compound, space group, theory, result
Ba26TmO26N, Fm-3m, r2SCAN0, theoretical density 6.19 g/cc
monoclinic SnCa2SrTe4, No. 8, r²SCAN, theoretical density 4.84 g/cc; decomposition energy (negative if stable) 20 meV/atom; atomization energy per atom 3.81 eV per atom
rhombohedral CdSrO2, No. 166, r²SCAN, theoretical density 6.49 g/cc; decomposition energy (negative if stable) 23 meV/atom; atomization energy per atom 4.24 eV per atom
cubic Co8Mn3Si5, No. 221, r²SCAN, theoretical density 7.46 g/cc; decomposition energy (negative if stable) 5 meV/atom; atomization energy per atom 4.91 eV per atom; total DOS at the Fermi energy 0.19 per eV per atom